In2GaN3 (Cmc21) (carriers: electrons) was studied in a thermal average over PBEsol's bands (fitted to HSE06's), where its electron conductivity effective mass (HSE06) equals 0.124 m_0.